Calculated properties

r2SCAN with HSE06 band edges gives Pd<sub>3</sub>B deposited on Ge(001) (remark: this method failed its lab check) a Schottky barrier height for electrons of 0.58 eV and a Schottky barrier height for holes of 0.07 eV.
r2SCAN+rVV10 with HSE06 band edges gives P63/mmc Ti3Al(20-21) on I-4 ZnGa2Se4(100) (remark: this method failed a lab check: a barrier's change between two metals on one substrate) a Schottky barrier height for electrons of 0.97 eV and a Schottky barrier height for holes of 1.45 eV.